Calculated properties

## a-GaZnO (Ga:Zn = 5:1), Ga atom (bonded to 4 O at 1.81 to 1.92 Å), defect-free quenched configuration #8
LAK on r²SCAN geometries results
remark: such values missed their lab check; a learned potential made the glass
nuclear quadrupole coupling constant C_Q of ⁷¹Ga: 15.4 MHz

## a-InGaO (In:Ga = 1:5), Ga atom (bonded to 4 O; 3.56 Å from the defect) at interstitial H (charge -1; as H on metal; nearest metals Ga at 1.9 Å, In at 1.9 Å, Ga at 3.0 Å, Ga at 3.2 Å and Ga at 3.5 Å)
HSE06 on r²SCAN geometries results
remark: such values missed their lab check; a learned potential made the glass; usually not the lowest form at this charge
nuclear quadrupole coupling constant C_Q of ⁷¹Ga: 21.1 MHz

## Ga2O3 in the amorphous phase, Ga atom (bonded to 5 O; 2.48 Å from the defect) at an O vacancy (charge +2; the missing O was bonded to 3 Ga; nearest metals Ga at 2.2 Å, Ga at 2.5 Å, Ga at 2.5 Å, Ga at 3.0 Å and Ga at 3.6 Å)
HSE06 on r²SCAN geometries results
remark: such values missed their lab check; a learned potential made the glass; the sign means little, as η is near 1
nuclear quadrupole coupling constant C_Q of ⁷¹Ga: 12.9 MHz

## a-InGaO (In:Ga = 1:2), Ga atom (bonded to 4 O; 3.50 Å from the defect) at interstitial H (charge -1; as H on metal; nearest metals Ga at 1.7 Å, In at 1.9 Å, Ga at 3.1 Å, Ga at 3.2 Å and In at 3.2 Å)
HSE06 on r²SCAN geometries results
remark: such values missed their lab check; a learned potential made the glass; usually not the lowest form at this charge; includes a lasting rearrangement of the glass
nuclear quadrupole coupling constant C_Q of ⁷¹Ga: -11.6 MHz

## amorphous In-Ga-Zn oxide (In:Ga:Zn = 1:4:1), Ga atom (bonded to 4 O; to 5 O without the defect; 2.77 Å from the defect) at interstitial H (charge -1; as H on metal; nearest metals Ga at 1.6 Å, Zn at 2.4 Å, Ga at 2.8 Å, Zn at 2.9 Å and Ga at 3.0 Å)
LAK on r²SCAN geometries results
remark: such values missed their lab check; a learned potential made the glass; usually not the lowest form at this charge
nuclear quadrupole coupling constant C_Q of ⁷¹Ga: -18.3 MHz

## a-GaZnO (Ga:Zn = 2:1), Ga atom (bonded to 4 O at 1.80 to 1.90 Å) (the lower in coupling of 2 such), defect-free quenched configuration #5
LAK on r²SCAN geometries results
remark: such values missed their lab check; a learned potential made the glass
nuclear quadrupole coupling constant C_Q of ⁷¹Ga: 20.3 MHz